DFT results

| Formula | Symmetry | System | Functional | Result |
|---|---|---|---|---|
| sodium aluminum telluride NaAlTe2 | C2/m, monoclinic | (001) surface | r²SCAN | ionization potential 4.95 eV |
| TeSe2 | P31, trigonal | - | r²SCAN+D4 | mass density 5.26 g/cm³; energy above the convex hull of competing phases 12 meV atom⁻¹ |
| magnesium zinc beryllium telluride MgZn2BeTe4 | I-4, tetragonal | light: 450, lifetime: 1, gap: HSE06, bands: semilocal | AMSET (on r²SCAN's bands) | electron mobility μ_n in the solar cell 272.1 cm²/Vs; hole mobility in the cell 61.4 cm²/Vs |
| barium manganese zinc germanide Ba2Mn3ZnGe4 | P4/nmm, tetragonal | - | r²SCAN | net magnetic moment μ 0.00 μB per atom |